Computed values

## amorphous SiO2 with a methylated surface, used as a model of SiOCH, having 2.8 Si-CH3 and 1.4 OH per square nanometer, reaction [C4H12NSi]* + RuCpEt(CO)2 → [C4H12NSi]Ru(C5H5)Et(CO)* + CO (RuCpEt(CO)2 = dicarbonyl(cyclopentadienyl)(ethyl)ruthenium) at a full inhibitor layer of bis(dimethylamino)dimethylsilane (bound by SiMe2(NMe2)2 + H* → SiC4H12N* + C2H7N; 0.7 per nm²), slab cell with a surface area of 1.45 nm²
r2SCAN+rVV10 results
remark: not checked against measurements; from a constrained structure, not a true saddle; one patch of a glass that a learned potential made; the slab may have a lower form
transition-state energy referenced to the reactants at infinite separation: 1.87 eV
reaction barrier from the adsorbed state: 2.53 eV

## amorphous HfO2 film surface with an areal OH density of 6.7/nm², reaction O-H* + HfCp2Cl2 → O-Hf(C5H5)Cl2* + CpH (HfCp2Cl2 = dichlorobis(cyclopentadienyl)hafnium) at a full inhibitor layer of bis(dimethylamino)dimethylsilane (bound by SiMe2(NMe2)2 + H* → SiC4H12N* + C2H7N; 1.7 per nm²), less one molecule per cell,, slab cell with a surface area of 1.19 nm²
ωB97M-V//r2SCAN+rVV10 results
remark: not checked against measurements; from a constrained structure, not a true saddle; one patch of a glass that a learned potential made
transition-state energy referenced to the reactants at infinite separation: 0.90 eV
reaction barrier from the adsorbed state: 2.36 eV
inhibitor-induced shift in transition-state energy (inhibited minus uninhibited surface, each at its best site): 1.56 eV

## amorphous Al2O3 film surface with an areal OH density of 7.2/nm², reaction O-H* + MoOCl4 → O-MoOCl3* + HCl at a full inhibitor layer of ethanol (bound by EtOH + OH* → C2H5O* + H2O; 5.4 per nm²), slab cell with a surface area of 1.11 nm²
HSE06-D3(BJ)//r2SCAN+rVV10 results
remark: not checked against measurements; an unconfirmed saddle; one patch of a glass that a learned potential made; the slab has a lower form
transition-state energy referenced to the reactants at infinite separation: -0.01 eV
reaction barrier from the adsorbed state: 0.52 eV
inhibitor-induced shift in transition-state energy (inhibited minus uninhibited surface, each at its best site): 1.37 eV

## Si(111):H with one H per top Si, etch step (*Si)SiBr3 + Br(g) → *Si• + SiBr4(g) (Br• breaking the last Si-Si back bond), A = 1.15 nm² per surface cell
r2SCAN+rVV10 results
remark: this method missed its lab check on barriers; a barrierless path may exist; its electronic state is in doubt; semilocal DFT tends to lower or remove radicals' barriers; without the halogen atom's spin-orbit coupling
energy of the TS referenced to the separated reactants: 0.04 eV

## amorphous Si3N4 with 4.3 NH2 and 4.3 NH per nm², reaction N-H* + RuCpEt(CO)2 → N-RuEt(CO)2* + CpH (RuCpEt(CO)2 = dicarbonyl(cyclopentadienyl)(ethyl)ruthenium) at a full inhibitor layer of acetic acid (bound by AcOH + NH2* → C2H3O2* + NH3; 4.3 per nm²), less one molecule per cell,, 1.16 nm² cell
rev-vdW-DF2//r2SCAN+rVV10 results
remark: not checked against measurements; its edge-sharing tetrahedra may be unusually reactive; one patch of a glass that a learned potential made; the slab has a lower form
transition-state energy referenced to the reactants at infinite separation: 1.77 eV
reaction barrier from the adsorbed state: 2.50 eV
inhibitor-induced shift in transition-state energy (inhibited minus uninhibited surface, each at its best site): 0.89 eV
reaction energy to the adsorbed products, relative to the separated reactants: 1.28 eV
reaction energy to the fully separated products, referenced to the separated reactants: 1.51 eV

## amorphous hydrogenated silicon carbonitride (a-SiCN:H) containing 39 at.% hydrogen (Si36N22C28H54 model), reaction Si-H + HBr → Si-Br + H2 of one molecule with one Si-H bond, at one 1.5 Å Si–H bond selected for a low transition-state energy, attacked Si coordinated by 1 H, 1 N and 2 C, leaving H by 1 Si
r2SCAN on r2SCAN+rVV10 geometries results
remark: barely checked against measurements; the glass is a bond-switching model; probably about 0.2 eV too low, to judge by coupled cluster on molecules; the highest of 2 saddles
saddle-point energy (isolated molecule + pristine glass taken as zero): 0.63 eV
barrier height from the molecule's lowest-energy configuration adjacent to the bond: 0.71 eV

## organosilicate glass (SiCOH) with one methyl group to each Si (modelled as Si22C22O33H66), reaction Si-O + H2O → Si-OH + H-O of one molecule with one Si-O bond, at one 1.65 Å bond picked for a low transition state and for a low product, with the attacked Si bonded to 3 O and 1 C, and the leaving O to 2 Si at an angle of 128° to the bond
r2SCAN on r2SCAN+rVV10 geometries results
remark: barely checked against measurements; the glass is a bond-switching model; probably about 0.2 eV too low, to judge by coupled cluster on molecules
saddle-point energy (isolated molecule + pristine glass taken as zero): 1.17 eV
barrier height from the molecule's lowest-energy configuration adjacent to the bond: 1.45 eV

## bare Ru(0001), reaction CoCp(CO)2 → Co(C5H5)(CO)* + CO* (CoCp(CO)2 = dicarbonyl(cyclopentadienyl)cobalt) at a full inhibitor layer of bis(dimethylamino)dimethylsilane (bound by SiMe2(NMe2)2 → SiC6H17N2* + ½ H2; 1.9 per nm²), 1.57 nm² cell
optB88-vdW//r2SCAN+rVV10 results
remark: not checked against measurements; the inhibitors move aside, over an unknown barrier; the top may be a constrained point on the way into the layer
transition-state energy referenced to the reactants at infinite separation: -0.34 eV

## bare Cu(111) surface, reaction AlMe2(OiPr) → AlMe(OiPr)* + Me* (AlMe2(OiPr) = isopropoxodimethylaluminium) at a full inhibitor layer of acetic acid (bound by AcOH → C2H3O2* + ½ H2; 6.7 per nm²), less one molecule per cell,, slab cell with a surface area of 1.48 nm²
optB88-vdW//r2SCAN+rVV10 results
remark: not checked against measurements; an unconfirmed saddle; the inhibitors move aside, over an unknown barrier
transition-state energy referenced to the reactants at infinite separation: -0.11 eV
reaction barrier from the adsorbed state: 1.11 eV
inhibitor-induced shift in transition-state energy (inhibited minus uninhibited surface, each at its best site): 0.67 eV

## clean TiN(100), reaction Ru(EtCp)2 → C14H17Ru* + H* (by C-H scission, on the surface's metal atoms; Ru(EtCp)2 = bis(ethylcyclopentadienyl)ruthenium) at a full inhibitor layer of 1,3-dimethylimidazol-2-ylidene (bound by IMe → C5H7N2* + ½ H2; 3.4 per nm²), slab cell with a surface area of 1.78 nm²
optB88-vdW//r2SCAN+rVV10 results
remark: not checked against measurements
transition-state energy referenced to the reactants at infinite separation: 1.16 eV
inhibitor-induced shift in transition-state energy (inhibited minus uninhibited surface, each at its best site): 0.95 eV

## BPSG dielectric containing three boron and two phosphorus atoms per 14 silicon atoms (represented by Si28B6P4O75), reaction P=O + NH3 → P(NH2)-OH of one molecule with one P=O bond, minimum from a search over such bonds
r2SCAN on r2SCAN+rVV10 geometries results
remark: barely checked against measurements; the glass is a bond-switching model; probably about 0.2 eV too low, to judge by coupled cluster on molecules
saddle-point energy (isolated molecule + pristine glass taken as zero): 1.18 eV

## non-crystalline LaAlO3, reaction La-O + NH3 → La-NH2 + H-O of one molecule with one La-O bond, at a representative 2.45 Å La–O bond, with the attacked La coordinated by 6 O, and the leaving O by 1 Al and 3 La at 99°, 112° and 121° to that bond
r2SCAN+rVV10 results
remark: barely checked against measurements; a learned potential made the glass; other bonds change too; probably about 0.2 eV too low, to judge by coupled cluster on molecules; the search is unsure in glasses with a metal; the attacked bond doesn't fully break; a higher saddle may lie on the way
saddle-point energy (isolated molecule + pristine glass taken as zero): 1.90 eV
barrier height from the molecule's lowest-energy configuration adjacent to the bond: 0.18 eV

## (001) SnF4, ligand transfer F* + Al(CH3)3 → CH3* + AlF(CH3)2, which hands CH3 to a top Sn atom (originally bonded to 6 F), A = 1.65 nm² per surface cell
HSE06-D3(BJ)//r2SCAN+rVV10 results
remark: r2SCAN+rVV10 missed its lab check on barriers; a higher saddle may lie on the way; a lower path may exist
energy of the TS referenced to the separated reactants: -0.24 eV
barrier for the reverse step, starting from the adsorbed products: 2.75 eV
largest cumulative energy rise from any state to a later one on the reaction and desorption pathway: 0.91 eV

## wurtzite-type CoO(0001) surface with a bridging OH coverage of 5.7 nm⁻² (model of the native oxide of Co), reaction [C4H9S]* + MoCl5 → Cl* + [C4H9S]MoCl4 at a full inhibitor layer of butanethiol (bound by BuSH + OH* → C4H9S* + H2O; 5.7 per nm²), slab cell with a surface area of 1.40 nm²
optB88-vdW//r2SCAN+rVV10 results
remark: not checked against measurements; a higher saddle may lie on the way; from a constrained structure, not a true saddle; its electronic state is in doubt; this method nearly closes the oxide's gap
transition-state energy referenced to the reactants at infinite separation: 1.34 eV
reaction barrier from the adsorbed state: 2.24 eV

## bare W(110) surface, reaction HfCp2Cl2 → Hf(C5H5)2Cl* + Cl* (HfCp2Cl2 = dichlorobis(cyclopentadienyl)hafnium) at a full inhibitor layer of acetic acid (bound by AcOH → C2H3O2* + ½ H2; 7.4 per nm²), slab cell with a surface area of 1.48 nm²
rev-vdW-DF2//r2SCAN+rVV10 results
remark: not checked against measurements; from a constrained structure, not a true saddle
transition-state energy referenced to the reactants at infinite separation: 6.01 eV
reaction barrier from the adsorbed state: 6.47 eV

## amorphous MoO3, OH coverage 4.1 nm⁻² (native MoOx model), reaction O-H* + MoO2Cl2 → O-MoO2Cl* + HCl at a full inhibitor layer of 3-hexyne (bound by hexyne + H* → C6H11*; 2.7 per nm²), less one molecule per cell,, slab cell with a surface area of 1.46 nm²
r2SCAN+rVV10 results
remark: not checked against measurements; from a constrained structure, not a true saddle; one patch of a glass that a learned potential made; the products lie above the transition state
transition-state energy referenced to the reactants at infinite separation: 0.00 eV
inhibitor-induced shift in transition-state energy (inhibited minus uninhibited surface, each at its best site): -0.02 eV

## Si27C18O45H54 model of porous organosilicate glass (SiCOH) with two methyls for every three silicon atoms, reaction Si-CH3 + H2 → Si-H + CH4 of one molecule with one Si-CH3 bond, a single 1.83 Å bond, picked for its low product energy, between the attacked Si (bound to 3 O, 1 C) and the leaving C (bound to 3 H, 1 Si, angles to the bond 110°, 110°, 111°)
rev-vdW-DF2 on r2SCAN+rVV10 geometries results
remark: barely checked against measurements; the glass is a bond-switching model; other bonds change too; probably about 0.2 eV too low, to judge by coupled cluster on molecules
saddle-point energy (isolated molecule + pristine glass taken as zero): 3.02 eV
barrier height from the molecule's lowest-energy configuration adjacent to the bond: 2.68 eV

## clean (001) surface of C54-type TiSi2, reaction MoO2Cl2 → MoO2Cl* + Cl* at a full inhibitor layer of ethanol (bound by EtOH → C2H5O* + H*; 5.1 per nm²), slab cell with a surface area of 1.57 nm²
rev-vdW-DF2//r2SCAN+rVV10 results
remark: not checked against measurements; from a constrained structure, not a true saddle; the slab has a lower form; the top may be a constrained point on the way into the layer
transition-state energy referenced to the reactants at infinite separation: -0.11 eV

## methyl-terminated OSG (SiCOH) with Me/Si ≈ 0.33 (Si30C10O55H30 cell), reaction Si-O + NH3 → Si-NH2 + H-O of one molecule with one Si-O bond, avg. over 3 typical bond sites
rev-vdW-DF2 on r2SCAN+rVV10 geometries results
remark: barely checked against measurements; the glass is a bond-switching model; probably about 0.2 eV too low, to judge by coupled cluster on molecules
saddle-point energy (isolated molecule + pristine glass taken as zero): 1.62 eV
barrier height from the molecule's lowest-energy configuration adjacent to the bond: 1.39 eV

## Cu2O(100) model of the Cu native oxide, with 5.6 bridging OH sites per nm², reaction O-H* + Hf(OiPr)4 → O-Hf(OiPr)3* + iPrOH (Hf(OiPr)4 = tetraisopropoxohafnium), slab cell with a surface area of 1.43 nm²
HSE06-D3(BJ)//r2SCAN+rVV10 results
remark: r2SCAN+rVV10 missed its lab check on barriers; crowded by its periodic images
transition-state energy referenced to the reactants at infinite separation: -1.72 eV

## amorphous Ta2O5 film surface with an areal OH density of 4.7/nm², reaction [C2H3O2]* + MoCl5 → Cl* + [C2H3O2]MoCl4* at a full inhibitor layer of acetic acid (bound by AcOH + OH* → C2H3O2* + H2O; 3.9 per nm²), less one molecule per cell,, slab cell with a surface area of 1.27 nm²
rev-vdW-DF2//r2SCAN+rVV10 results
remark: not checked against measurements; a higher saddle may lie on the way; an unconfirmed saddle; one patch of a glass that a learned potential made; other bonds change too; the slab has a lower form
transition-state energy referenced to the reactants at infinite separation: -0.92 eV
reaction barrier from the adsorbed state: 0.49 eV

## bare Mo(110) surface, reaction Ru(EtCp)2 → C14H17Ru* + H* (by C-H scission; Ru(EtCp)2 = bis(ethylcyclopentadienyl)ruthenium) at a full inhibitor layer of 3-hexyne (bound by hexyne → C6H9* + ½ H2; 3.3 per nm²), slab cell with a surface area of 1.54 nm²
r2SCAN+rVV10 results
remark: not checked against measurements; an unconfirmed saddle; the inhibitors move aside, over an unknown barrier
transition-state energy referenced to the reactants at infinite separation: 1.31 eV
reaction barrier from the adsorbed state: 2.12 eV
inhibitor-induced shift in transition-state energy (inhibited minus uninhibited surface, each at its best site): 4.40 eV

## non-crystalline GeS2, reaction Ge-S + HF → Ge-F + H-S of one molecule with one Ge-S bond, attack on the Ge of an GeS4 unit at one 2.25 Å bond chosen for a low saddle point, leaving S shared by 2 Ge with a bridging angle of 104°
r2SCAN on r2SCAN+rVV10 geometries results
remark: barely checked against measurements; a learned potential made the glass; other bonds change too; probably about 0.2 eV too low, to judge by coupled cluster on molecules; the highest of 2 saddles; includes a lasting rearrangement of the glass; a higher saddle may lie on the way
saddle-point energy (isolated molecule + pristine glass taken as zero): 0.16 eV

## hydroxylated m-ZrO2(-111) surface (4.5 bridging OH/nm²), reaction HfCp(OMe)3 → Hf(C5H5)(OMe)2* + OMe* (with one of the surface's OH pulled off it and onto the Hf; HfCp(OMe)3 = (cyclopentadienyl)trimethoxohafnium), slab cell with a surface area of 1.33 nm²
ωB97M-V//r2SCAN+rVV10 results
remark: r2SCAN+rVV10 missed its lab check on barriers
transition-state energy referenced to the reactants at infinite separation: -2.54 eV